Simulation summary

We ran rev-vdW-DF2 on the band of the O-H stretch of weakly hydrogen-bonded OH bonded to Si (the 2nd highest in wavenumber of 3 such; one mode per cell) at the reacting site after the step Hf-O-H* + HfCl4 → Hf-O-HfCl3* + HCl (earlier: HfCl4 binds at O-H and loses Cl as HCl, then H2O replaces the grafted group's Cl with OH, releasing HCl (three times)) on OH-terminated α-cristobalite SiO2(101) with 4.9 single Si-OH groups per nm² (computational cell 1.6 nm² in area) (remark: not checked against measurements; the product may have lower forms) and found that its infrared intensity (per cell, field normal to the surface) is 170 km/mol.
We ran HSE06 hybrid DFT on the Sc_Si–F_i complex in 4H-CSi (P63mc) (4H polytype, charge +1, spin 1/2, on the quasi-cubic site of Si, about Cs symmetry, nucleus: F with 1 C at 1.45 Å and 1 Sc at 1.88 Å, part of the defect, 2.48 Å from the atom with the most spin) and found that its net spin on the atom (in its Voronoi cell) is 0.018 electrons, its net s spin on the atom (in its PAW sphere) is 0.001 electrons and its net p spin on the atom (in its PAW sphere) is 0.009 electrons.
We ran rev-vdW-DF2//r2SCAN+rVV10 on the reaction PH3(g) → PH2* + H* (dissociative adsorption; PH2 goes to the Ga atom and H to the As atom) at two bonded surface atoms (bare Ga and bare As) on clean GaAs(110), strained by +3.0% in its plane (1.44 nm² cell) (remark: r2SCAN+rVV10 missed its lab check on barriers) and found that its activation barrier (from the adsorbed state) is 1.26 eV, its transition-state energy (relative to the separated reactants) is 0.60 eV and its reverse barrier is 1.08 eV.
We ran r2SCAN+rVV10 on the ligand transfer F* + Zn(C2H5)2 → C2H5* + ZnF(C2H5), which hands C2H5 to a top Zr atom (originally bonded to 6 F) on β-ZrF4 (100) surface (periodic surface cell, 1.54 nm² in area) and found that its length of the new C-Zr bond in the product is 2.17 Å.
We ran RPBE on rescaled r2SCAN geometries on argon diffusing interstitially in Al (Fm-3m) (in its equilibrium configuration Ar kicks out a host Al atom and occupies its site) (remark: not checked against measurements; the small cell strains the interstitial, raising its energy; the small cell strains the saddle, raising its energy; reaching this path from the most stable site may cost more) and found that its migration barrier for diffusion in three dimensions (without zero-point energy) is 0.75 eV and its migration barrier for diffusion in three dimensions (with zero-point energy from r2SCAN) is 0.74 eV.
We ran r2SCAN meta-GGA on the Au_Si–O_i complex in diamond cubic Si (Fd-3m) (net spin moment: 0 μB for charge +1, 1 μB for charge 0) (remark: such energies were too low in their lab check) and found that its vertical emission energy if radiative (electron capture at charge +1) is 0.57 eV, its vertical photoionization energy (electron release from charge 0) is 0.70 eV, its vertical emission energy if radiative (hole capture at charge 0) is 0.07 eV and its vertical photoionization energy (hole release from charge +1) is 0.21 eV.
We ran r2SCAN ΔSCF on r2SCAN+rVV10 geometries on a Cl atom (in Cl3Si; bonded to Si; one of 3 alike) of reacted SiCl4 (split into Cl3Si (on C) and Cl (on C)) on bare (100) face of diamond, reconstructed 2×1 with symmetric dimers (adsorbate coverage of 0.99 per nm²) (remark: not checked against measurements; other products may be lower) and found that its core-level Cl 2p3/2 binding-energy shift (relative to Cl bonded to Si in gaseous SiCl4) is -1.46 eV, its initial-state part of the Cl 2p3/2 shift (relative to Cl bonded to Si in gaseous SiCl4) is 0.13 eV and its final-state (screening) part of the Cl 2p3/2 shift (relative to Cl bonded to Si in gaseous SiCl4) is -1.59 eV.
We ran transition-state theory on RPBE with r2SCAN+rVV10's prefactor on a single Ge adatom on the Ag(100) surface (remark: the same calculation in r2SCAN+rVV10 missed its lab check on barriers) and found that its rate per path of hopping in the easiest direction (25 °C) is 19 s⁻¹, its rate per path of hopping in the easiest direction (100 °C) is 3500 s⁻¹, its rate per path of hopping in the easiest direction (250 °C) is 1.3e+06 s⁻¹ and its rate per path of hopping in the easiest direction (400 °C) is 3.4e+07 s⁻¹.
We ran DFT (PBEsol) on the band of the symmetric N-H stretch of weakly hydrogen-bonded NH2 bonded to Si (one mode per cell) at the reacting site after the step N-H* + Ru(EtCp)(dmpd) → N-Ru(EtCp)* + Hdmpd (dmpd = 2,4-dimethylpentadienyl) on β-Si3N4(0001) with 6.0 NH2 and 6.0 NH per nm² (1.5 nm² cell) (remark: the product may have lower forms) and found that its mean length of the stretching bonds is 1.025 Å.
We ran HSE06 hybrid DFT on the Ca_Al–Ti_Al complex in wurtzite AlN (charge -1, spin 1/2, about Cs symmetry, nucleus: Ca with 5 N at 2.18 to 2.93 Å, part of the defect, 3.11 Å from the atom with the most spin) and found that its quadrupole coupling eQVzz/h of ⁴³Ca is -2.05 MHz, its field-gradient asymmetry η is 0.32 and its net spin on the atom (in its Voronoi cell) is 0.003 electrons.
We ran r2SCAN+rVV10 on the etch step (*Si)SiCl3 + *Ge-Cl → *Si-*Ge + SiCl4(g), where the two that stay were already bonded before the step (SiCl4 leaving, with a neighbour's Cl; once the site has reacted with 2 Cl2) on Cl-covered Si0.5Ge0.5(100) surface (2×1, 1 Cl on each dimer atom) (Si–Cl = 2.05/2.05/2.06 Å and Si–Si = 2.46 Å at the reacting Si before scission of its 2.46 Å bond, 1.22 nm² supercell) (remark: includes the strain of a crowded layer; its k-points omit Γ, so the gap may be too wide; may include the relief of strain in an etched pit; one random arrangement of the alloy) and found that its calculated gap of the thin slab with its surface states (after the step, with any gaseous product gone) is 1.29 eV.
When an O atom (bonded to 3 Ga at 1.82 to 2.01 Å) in amorphous InGaZnO4 cooled from the melt at 3 K/ps (quenched, defect-free, sample ID 6) is calculated with r2SCAN meta-GGA (remark: such values missed their lab check; a learned potential made the glass), the quadrupole coupling C_Q of ¹⁷O is 4.78 MHz and the field-gradient asymmetry η is 0.72.